First-principles data

compound & system & functional & result \\
\hline
metathesis reaction WBr₅ + GeH₄ → WHBr₄ + GeH₃Br in the gas phase & - & ωB97X-D3(BJ) & W–Br bond distance (reacting bond, first reactant) 2.39 Å; MBO of the reacting W–Br bond in reactant 1 1.20; first reactant's Hirshfeld charge on tungsten 0.39 e; r(Ge-H) for the reacting bond of reactant 2 1.53 Å; Mayer bond order of the reacting Ge-H bond in the second reactant 0.96; Hirshfeld partial charge on the Ge atom of the second reactant 0.24 e \\
the reactant complex of the gas-phase ligand exchange WH3Br2 + AlH3 → WH4Br + AlH2Br & doublet & ωB97X-D3(BJ) & distance between the W and Br atoms whose bond is broken in the reaction 2.40 Å; W-Br Mayer bond order (bond broken by the reaction) 1.15; distance between the Al and H atoms whose bond is broken in the reaction 1.74 Å; Al-H Mayer bond order (bond broken by the reaction) 0.38; d(W–H) for the bond formed by the reaction 1.79 Å; Mayer bond order for the tungsten–hydrogen bond established in the course of the reaction 0.55 \\